Calculated properties

DFT-r2SCAN gives AgNiPt2 in R-3m an E_f of -0.1 eV/atom. optB88-vdW gives the (11-20) facet of Nb3TaC2N2 in P-6m2 (slab thickness = 4.5 Å) (remark: doubtful: it includes the strain energy of another functional's geometry) a surface energy per unit area of 3.1 J m-2. DFT (LDA) predicts that neutral vanadium on the Se site (site 2 of 3) in VMo3S5Se3 in Pm (24-atom simulation cell, with respect to the elemental phases) (remark: doubtful: it includes the strain energy of another functional's geometry) has a ΔEf of 2.8 eV. rVV10 predicts that a neutral Sn_Nb center (site 1 of 2) in Nb2HfSnS8 in P2/m (24-atom simulation cell, with respect to the elemental phases) has a ΔEf of 2.1 eV.